Simulation summary

H_i in a-Sn-Zn-O (Sn:Zn = 1:2), 154-atom cell, configuration 6 | DD-PBE0 + transition-state theory with r2SCAN prefactors (remark: a learned potential made the glass; the activation energy is too high, to judge by measurements on In-Ga-Zn oxides) | Ea of defect diffusion in charge state +1, 100–400 °C 1.20 eV | log10 D0 (cm²/s), q = +1, 100–400 °C -0.9
H_i in a-In-Zn-O (In:Zn = 1:2), 156-atom cell, configuration 7 | r2SCAN + transition-state theory (remark: a learned potential made the glass; the activation energy is too high, to judge by measurements; corrected for the glass's own relaxation) | Ea of defect diffusion in charge state +1, 100–400 °C 0.96 eV | log10 D0 (cm²/s), q = +1, 100–400 °C -1.8
H_i in a-In-Si-Zn-O (In:Si:Zn = 3:1:2), 145-atom cell, configuration 3 | HSE06 (relaxed in HSE06) + transition-state theory with r2SCAN prefactors (remark: a learned potential made the glass; the activation energy is too high, to judge by measurements on In-Ga-Zn oxides) | Ea of defect diffusion in charge state +1, 100–400 °C 1.13 eV | log10 D0 (cm²/s), q = +1, 100–400 °C -1.8
H_i in a-In-Si-O (In:Si = 5:1), 155-atom cell, configuration 6 | HSE06 (relaxed in HSE06) + transition-state theory with r2SCAN prefactors (remark: a learned potential made the glass; the activation energy is too high, to judge by measurements on In-Ga-Zn oxides) | Ea of defect diffusion in charge state +1, 100–400 °C 1.58 eV | log10 D0 (cm²/s), q = +1, 100–400 °C -1.4